DFT results

formula & symmetry & functional & theoretical E_g [eV] \\
\hline
TiLaSbO₆ & P312 & DD-RSH-CAM with spin-orbit coupling & 6.2 \\